Within PBEsol on r2SCAN+rVV10 geometries, a (110) superlattice of perovskite CaTiO3 and CaHfO3 (1 and 1 cation planes in turn, stress-free, space group P21/c, pseudocubic axes a ≤ b) (remark: not checked against measurements) is found to have an average a-axis dynamical effective charge of calcium of 2.48 e, an average Ca Born charge Z* parallel to b of 2.41 e, a ⟨Z*_cc⟩ of Ca of 2.43 e, an average a-axis dynamical effective charge of hafnium of 6.09 e, an average Hf Born charge Z* parallel to b of 6.20 e and a ⟨Z*_cc⟩ of Hf of 5.57 e.